Simulation summary

compound & system & theory & remark & result \\
\hline
water-induced Si–Ge bond scission in aqueous Si(GeH₃)(OH)₂-GeH₃ (a molecular model of SiGe) & 6 additional explicit water molecules, pure water, associative mechanism & PBE0-D3(BJ)/SMD//B3LYP-D4 & this method missed its lab check & G_rel of the reactant complex (RC) at 25 °C, with the infinitely separated reactants set to zero 4.3 kJ/mol; G_rel of the 1st TS (forming Si–O bond, 25 °C, zero at separated reactants) 59.4 kJ/mol; relative Gibbs energy of intermediate 1 (adduct, 25 °C, separated reactants = 0) 52.9 kJ/mol; free energy of the second transition state (Si–Ge bond breaking and hydrogen transfer) with respect to the isolated reactants at 25 °C 66.2 kJ/mol; second-intermediate free energy referenced to the free reactants (bond broken, entering group bonded to the centre, 25 °C) 39.7 kJ/mol; ΔG of the product complex vs. separated reactants (25 °C) -74.6 kJ/mol \\
acid hydrolysis of the Si–O bond in SiF₃-OHf(OH)₃ (hafnium silicate cluster model) with H₃O⁺ in aqueous solution & 3 added explicit waters, c(etchant) = 1 mol/L, along the associative path & LC-ωPBE-D3(BJ)/SMD//B3LYP-D4 & this method missed its lab check; includes the metal's uptake of water; the metal may hold too few waters; forms with a further bridge, which can be much lower, were left out & G_rel of the reactant complex (RC) at 25 °C, with the infinitely separated reactants set to zero -48.2 kJ/mol; Gibbs free energy of the first transition state (Si-O bond formation and H transfer) relative to the separated reactants at 25 °C -34.5 kJ/mol; relative Gibbs energy of intermediate 1 (adduct, 25 °C, separated reactants = 0) -45.7 kJ/mol; ΔG(TS2, 2 H transfers) vs. separated reactants at 25 °C -7.2 kJ/mol; ΔG of the second intermediate vs. separated reactants (adduct, 25 °C) -31.1 kJ/mol; Gibbs free energy of TS3 (Si-O bond cleavage) relative to the separated reactants at 25 °C -9.5 kJ/mol \\
hydrolysis of the Si–N bond in the silicon nitride cluster model Si(NH₂)₂(OH)-NHSiH₃ by water in aqueous solution & etchant at 1 mol/L, no additional explicit waters, associative path & PBE0-D3(BJ)/SMD//B3LYP-D4 & this method missed its lab check & G_rel of the reactant complex (RC) at 25 °C, with the infinitely separated reactants set to zero 2.3 kJ/mol; Gibbs free energy of the first transition state (Si-O bond formation and H transfer) relative to the separated reactants at 25 °C 90.8 kJ/mol; ΔGIM relative to the sum of the isolated reactants (adduct intermediate, T = 25 °C) -8.1 kJ/mol; free energy of the second transition state (Si–N bond breaking and hydrogen transfer) with respect to the isolated reactants at 25 °C 82.3 kJ/mol; ΔG of the product complex vs. separated reactants (25 °C) -23.0 kJ/mol \\
Ge-O bond cleavage in Ge(OH)₃-OH by HF in aqueous solution & 3 added explicit waters, c(etchant) = 1 mol/L, along the associative path & r2SCAN-D4/SMD//B3LYP-D4 & this method missed its lab check & G_rel of the reactant complex (RC) at 25 °C, with the infinitely separated reactants set to zero 10.7 kJ/mol; ΔG of the second intermediate vs. separated reactants (adduct, 25 °C) -3.0 kJ/mol; ΔG of the product complex vs. separated reactants (25 °C) 6.1 kJ/mol \\
the aqueous cleavage of the In-O bond of InF2(H2O)-OIn(OH)2(H2O) (a cluster model of In2O3) by water & 3 further explicit waters, in pure water, hydrolysis & LC-ωPBE-D3(BJ)/SMD//B3LYP-D4 & this method missed its lab check; includes the metal's uptake of water; the metal may hold too few waters; forms with a further bridge, which can be much lower, were left out & G_rel of the reactant complex (RC) at 25 °C, with the infinitely separated reactants set to zero -65.7 kJ/mol; free energy barrier to In–O bond breaking measured from the isolated reactants at 25 °C -23.9 kJ/mol; ΔG of the product complex vs. separated reactants (25 °C) -38.6 kJ/mol \\
the aqueous cleavage of the Si-N bond of Si(OH)3-NHSiH3 (a cluster model of silicon nitride) by HF2⁻ & no further explicit waters, etchant at 1 mol/L, associative path & LC-ωPBE-D3(BJ)/SMD//B3LYP-D4 & this method missed its lab check; with so few waters the separated reactants lie too high, so the etchant seems too reactive & G_rel of the reactant complex (RC) at 25 °C, with the infinitely separated reactants set to zero 0.6 kJ/mol; G_rel of the 1st TS (forming Si–F bond, 25 °C, zero at separated reactants) 33.8 kJ/mol; relative Gibbs energy of intermediate 1 (adduct, 25 °C, separated reactants = 0) 17.3 kJ/mol; ΔG(separated reactants → TS2) at 25 °C (H transfer) 42.2 kJ/mol; ΔG of the second intermediate vs. separated reactants (adduct, 25 °C) 10.9 kJ/mol; Gibbs free energy of TS3 (Si-N bond cleavage) relative to the separated reactants at 25 °C 18.8 kJ/mol \\
Zr–O bond cleavage in Zr(OH)F₂-OZr(OH)₃ (a cluster model of ZrO₂) by H₃PO₄ in aqueous solution & plus 3 explicit H2O, etchant conc. 1 M, route beginning with attachment of the incoming group to the metal & r2SCAN-D4/SMD//B3LYP-D4 & this method missed its lab check; includes the metal's uptake of water; the metal may hold too few waters; forms with a further bridge, which can be much lower, were left out & G_rel of the reactant complex (RC) at 25 °C, with the infinitely separated reactants set to zero -103.1 kJ/mol; G_rel of the 1st TS (forming Zr–O bond, 25 °C, zero at separated reactants) -96.5 kJ/mol; relative free energy ΔG of IM1 at 25 °C (bond still intact, new ligand other than water at the metal centre, separated reactants taken as zero) -141.4 kJ/mol; ΔG(separated reactants → TS2) at 25 °C (H transfer) -119.3 kJ/mol; Gibbs free energy of the second intermediate (bond intact, new non-water ligand on the metal) relative to the separated reactants at 25 °C -131.4 kJ/mol; relative Gibbs energy of the third transition state (Zr-O bond formation, 25 °C, separated reactants = 0) -104.0 kJ/mol \\
aqueous cleavage of the Ga-O bond of Ga(OH)2(H2O)-OZn(OH)(H2O)2 (a cluster model of an oxide of In, Ga, Zn or Sn, such as IGZO or ITO) by oxalic acid & plus 3 explicit H2O, etchant conc. 1 M, route beginning with attachment of the incoming group to the metal & LC-ωPBE-D3(BJ)/SMD//B3LYP-D4 & this method missed its lab check; includes the metal's uptake of water; the metal may hold too few waters; forms with a further bridge, which can be much lower, were left out & G_rel of the reactant complex (RC) at 25 °C, with the infinitely separated reactants set to zero -54.5 kJ/mol; G_rel of the 1st TS (forming Ga–O bond, 25 °C, zero at separated reactants) -19.1 kJ/mol; Gibbs free energy of the second intermediate (bond intact, new non-water ligand on the metal) relative to the separated reactants at 25 °C -76.9 kJ/mol; G(TS3, Ga-O breaking + H transfer) − G(separated reactants) at 25 °C -21.1 kJ/mol; ΔG of the product complex vs. separated reactants (25 °C) -57.5 kJ/mol \\
Si–N bond cleavage in Si(CH₃)(OH)₂-NHSiH₃ (SiCN cluster model) by HF with HCl in aqueous solution & associative route in 1 M pre-associated etchant with 3 extra explicit solvent waters & PBE0-D3(BJ)/SMD//B3LYP-D4 & this method missed its lab check & G_rel of the reactant complex (RC) at 25 °C, with the infinitely separated reactants set to zero -3.9 kJ/mol; Gibbs free energy of the first transition state (Si-F bond formation and H transfer) relative to the separated reactants at 25 °C 27.9 kJ/mol; ΔGIM relative to the sum of the isolated reactants (adduct intermediate, T = 25 °C) -7.6 kJ/mol; ΔG of the product complex vs. separated reactants (25 °C) -76.8 kJ/mol \\
aqueous oxidation of the Si-H bond of Si(CH3)3-H (a cluster model of hydrogen-rich SiC or SiCO) by peracetic acid & microsolvated by 3 additional waters, 1 mol/L etchant, concerted oxidation & r2SCAN-D4/SMD//B3LYP-D4 & this method missed its lab check & G_rel of the reactant complex (RC) at 25 °C, with the infinitely separated reactants set to zero 21.8 kJ/mol; transition-state free energy at 25 °C referenced to infinitely separated reactants (Si–O and H–O bonds formed, Si–H and O–O bonds broken, 2 H transferred) 66.8 kJ/mol; ΔG of the product complex vs. separated reactants (25 °C) -418.1 kJ/mol \\
reaction SiH₃-OH + H2O (Si–O cleavage, aq) & 3 additional explicit water molecules, pure water, associative mechanism & r2SCAN-D4/SMD//B3LYP-D4 & this method missed its lab check & G_rel of the reactant complex (RC) at 25 °C, with the infinitely separated reactants set to zero 8.0 kJ/mol; ΔGIM relative to the sum of the isolated reactants (adduct intermediate, T = 25 °C) 79.4 kJ/mol; ΔG of the product complex vs. separated reactants (25 °C) 7.9 kJ/mol \\
the aqueous cleavage of the In-O bond of In(OH)2(H2O)-OIn(OH)2(H2O) (a cluster model of In2O3) by HF2⁻ with NH4⁺ & 3 further explicit waters, etchant at 1 mol/L, its parts already together, a path on which the metal first binds the new group & r2SCAN-D4/SMD//B3LYP-D4 & this method missed its lab check; includes the metal's uptake of water; the metal may hold too few waters; forms with a further bridge, which can be much lower, were left out & G_rel of the reactant complex (RC) at 25 °C, with the infinitely separated reactants set to zero -92.2 kJ/mol; relative free energy ΔG of IM1 at 25 °C (bond still intact, new ligand other than water at the metal centre, separated reactants taken as zero) -103.1 kJ/mol; Gibbs free energy change ΔG on going from the separated reactants to the second TS (In–F bond formation) at 25 °C -74.6 kJ/mol; Gibbs free energy of the second intermediate (bond intact, new non-water ligand on the metal) relative to the separated reactants at 25 °C -107.0 kJ/mol; Gibbs free energy of TS3 (In-O bond cleavage) relative to the separated reactants at 25 °C -67.3 kJ/mol \\